PBEsol gives trigonal TaSi<sub>3</sub>C<sub>4</sub> [P3m1, No. 156] a volume of 11.2 Å³/atom.

PBEsol predicts that monoclinic InGa<sub>6</sub>P<sub>4</sub>Sb<sub>3</sub> [Cm, No. 8] has a formation energy of -0.21 eV/atom.

r2SCAN+D3(BJ) gives LiIrSe2 [R-3m] an electron effective mass of 0.58 m_e.

PBE0 gives stannite copper cadmium germanium selenide a calculated band gap of 1.47 eV. When it is measured, the band gap is 1.2 eV (α, stannite type).

vdW-DF3-opt2 predicts that tetragonal Cs<sub>2</sub>CaCl<sub>4</sub> [I4/mmm, No. 139] has a formation energy of -2.43 eV/atom.

r2SCAN gives Ba4Sr2Te5S [Cm] a formation energy of -2.12 eV/atom.

PET-OMat-S (machine-learned potential) predicts that trigonal Mg<sub>3</sub>Ir<sub>2</sub>ZnSi<sub>2</sub> [P3m1, No. 156] has a formation energy of -0.55 eV/atom.

MACE-MPA-0 (machine-learned potential) gives tetragonal TaMoCo<sub>6</sub> [P4/mmm, No. 123] an elastic constant C44 of 148.5 GPa, a Poisson's ratio (Hill average) of 0.274, a longitudinal speed of sound in a polycrystal of 5.957 km/s, a transverse speed of sound in a polycrystal of 3.324 km/s and an elastic Debye temperature of 482.7 K.

PET-OMat-S (machine-learned potential) gives SrIn2P2 [R-3m] a lowest optical phonon at the zone centre (negative if imaginary) of 52.46 cm⁻¹.

HSE06 predicts that BeZnGeTe4 [I-4] has a calculated band gap of 0.86 eV.

HSE06+BSE predicts that tetragonal CaMg<sub>2</sub>H<sub>6</sub> [P4/mmm, No. 123] has a refractive index at 589 nm with excitons of 2.109.

PBEsol predicts that cubic ZrGe (zirconium monogermanide) [Fm-3m, No. 225] has a volume of 19.8 Å³/atom.

PBEsol gives SrNb2Cu2 [I4/mmm] a formation energy of 0.34 eV/atom.

PBEsol predicts that tetragonal CsBrF [I4/mmm, No. 139] has a formation energy of -1.92 eV/atom.

LDA (VWN) gives Sn2TaSe4Te2 [P3m1] a density of states within about 0.2 eV of the Fermi level of 0.412 states/eV per atom.

LDA predicts that trigonal Al<sub>2</sub>C [P-3m1, No. 164] has a formation energy of -0.04 eV/atom.

HSE12 gives tetragonal YTiNbIr<sub>2</sub> [I-4m2, No. 119] a density of states within about 0.2 eV of the Fermi level of 0.462 states/eV per atom.

WC predicts that tetragonal ordered Mg<sub>0.8</sub>Cd<sub>0.2</sub>O [I4/m, No. 87] (remark: doubtful: it includes the strain energy of another functional's geometry) has a formation energy of -2.46 eV/atom.

GW (G₀W₀@HSE06) predicts that Ca4Zr3PbO12 [Im-3m] has a calculated band gap of 4.80 eV.

SCAN gives GaAlBAs3 [C2221] a formation energy of -0.25 eV/atom.

PET-OMAD-S (machine-learned potential) gives rhombohedral Sc<sub>3</sub>As<sub>2</sub> [R-3m, No. 166] a shear modulus (Hill average) of 33.72 GPa, a Young's modulus (Hill average) of 86.51 GPa, an elastic constant C11 of 98.69 GPa, an elastic constant C12 of 40.06 GPa, an elastic constant C13 of 45.67 GPa and an elastic constant C33 of 149.9 GPa.

PBEsol gives antiperovskite Ba<sub>3</sub>SnO [Pm-3m, No. 221] a shear modulus (Hill average) of 27.64 GPa, a Young's modulus (Hill average) of 67.88 GPa, an elastic constant C11 of 77.29 GPa, an elastic constant C12 of 23.79 GPa, an elastic constant C44 of 28.24 GPa and a Poisson's ratio (Hill average) of 0.228.

SevenNet-l3i5 (machine-learned potential) gives Zr3TaC [Pm-3m] (on the lattice of Ti3TaC) (remark: without LO-TO splitting) a highest zone-center phonon of 710 cm-1.

HSE06+D3 predicts that triclinic Rh<sub>2</sub>Cl<sub>2</sub>IBr<sub>3</sub> [P1, No. 1] has a density of 4.989 g/cm³, a mean distance to the nearest neighbour of 2.425 Å, a lattice constant a of 6.202 Å, a lattice constant b of 6.285 Å, a lattice constant c of 6.558 Å and a mean distance from I to its 2 nearest neighbours of 2.601 Å.